First-principles data

* O1-nickel(IV) oxide, (0001) facet, terminated by O over Ni: r²SCAN+U+rVV10 E_cleav 25.0 meV/Å², isotropic surface stress f (tensile positive) 0.2 N/m
* Pd2CrO6 (P-1), (01-1) surface, ending in 3 O over Pd2Cr: r²SCAN+rVV10 E_cleav 27.1 meV/Å², isotropic surface stress f (tensile positive) 0.3 N/m
* trigonal SbTe (P3̄m1), (0001) facet, terminated by Te over Sb, Te, Sb, Te and Sb: r²SCAN+rVV10 E_cleav 20.5 meV/Å², isotropic surface stress f (tensile positive) 0.2 N/m
* monoclinic C₄H₅LiO₂ (C2/c), (1 0 0) facet, terminated by H over HC: r²SCAN+rVV10 E_cleav 10.7 meV/Å², isotropic surface stress f (tensile positive) 0.0 N/m
* FeGa2S4 (P-3m1), (0001) surface, ending in S over Ga: r²SCAN+rVV10 E_cleav 16.9 meV/Å², isotropic surface stress f (tensile positive) 0.1 N/m
* monoclinic Nb₇Se₁₂ (C2/m), (0 0 1) facet, terminated by 3 Se over 3 Nb, 3 Se and Nb: r²SCAN+rVV10 E_cleav 26.5 meV/Å², isotropic surface stress f (tensile positive) -0.1 N/m
* tetragonal SeTa₂ (P4/nmm), (0 0 1) facet, terminated by Se over Ta: r²SCAN+rVV10 E_cleav 34.2 meV/Å², isotropic surface stress f (tensile positive) 0.2 N/m
* CrTi2Se6 (C2/m), (20-1) surface, ending in 3 Se over CrTi2: r²SCAN+rVV10 E_cleav 20.5 meV/Å², isotropic surface stress f (tensile positive) 0.3 N/m
* 1T-platinum disulphide (P3̄m1), (0001) facet, terminated by S over Pt: r²SCAN+rVV10 E_cleav 24.2 meV/Å², isotropic surface stress f (tensile positive) 0.6 N/m
* rhombohedral CuS₃Sb (R3̄), (0001) facet, terminated by 3 S over Cu: r²SCAN+rVV10 E_cleav 22.2 meV/Å², isotropic surface stress f (tensile positive) 0.1 N/m
* rhombohedral O₁₁Ta₂W₂ (R3̄m), (0001) facet, terminated by O over W: r²SCAN+rVV10 E_cleav 38.1 meV/Å², isotropic surface stress f (tensile positive) -0.5 N/m
* monoclinic FInSe (C2/m), (1 0 0) facet, terminated by Se over F: r²SCAN+rVV10 E_cleav 17.2 meV/Å², isotropic surface stress f (tensile positive) 0.3 N/m
* trigonal zirconium(IV) molybdate (P3̄1c), (0001) facet, terminated by 3 O over 3 Mo: r²SCAN+rVV10 E_cleav 32.8 meV/Å², isotropic surface stress f (tensile positive) -0.1 N/m
* AsSe (P-3m1), (0001) surface, ending in Se over As, Se, As, Se and As: r²SCAN+rVV10 E_cleav 21.1 meV/Å², isotropic surface stress f (tensile positive) 0.2 N/m
* ZrSe5 (Cmcm), (010) surface, ending in 2 Se over ZrSe: r²SCAN+rVV10 E_cleav 17.7 meV/Å², isotropic surface stress f (tensile positive) -0.1 N/m
* monoclinic BrCGd (C2/m), (0 0 1) facet, terminated by Br over Gd: r²SCAN+rVV10 E_cleav 14.7 meV/Å², isotropic surface stress f (tensile positive) 0.0 N/m
* monoclinic AsSb₂Se₂ (C2/m), (2 0 1̄) facet, terminated by Sb over SbAsSe: r²SCAN+rVV10 E_cleav 33.5 meV/Å², isotropic surface stress f (tensile positive) 0.0 N/m
* triclinic C₃₄H₁₈O₂₀Sr₅ (P1̄), (0 0 1) facet, terminated by 2 H over a half-occupied layer of H, 2 C and 2 C: r²SCAN+rVV10 E_cleav 13.9 meV/Å², isotropic surface stress f (tensile positive) 0.1 N/m
* rhombohedral SSb₂Te₂ (R3̄m), (0001) facet, terminated by Te over Sb: r²SCAN+rVV10 E_cleav 20.1 meV/Å², isotropic surface stress f (tensile positive) 0.1 N/m
* β-indium(II) selenide, (0001) facet, terminated by Se over In: r²SCAN+rVV10 E_cleav 15.9 meV/Å², isotropic surface stress f (tensile positive) 0.1 N/m
* rhombohedral ZrS₂ (zirconium disulphide) (R3̄m), (0001) facet, terminated by S over Zr, S and S: r²SCAN+rVV10 E_cleav 19.3 meV/Å², isotropic surface stress f (tensile positive) -0.1 N/m
* C14H13AgBF4N5 (P-1), (010) surface, ending in H (out of HF) over F, F (out of HF) and H: r²SCAN+rVV10 E_cleav 18.6 meV/Å², isotropic surface stress f (tensile positive) 0.0 N/m
* monoclinic BiInS (C2/m), (1 0 0) facet, terminated by S over Bi: r²SCAN+rVV10 E_cleav 21.9 meV/Å², isotropic surface stress f (tensile positive) 0.1 N/m
* monoclinic C₅H₁₀CuO₆ (P2₁), (0 0 1) facet, terminated by O over 2 H: r²SCAN+rVV10 E_cleav 21.6 meV/Å², isotropic surface stress f (tensile positive) 0.3 N/m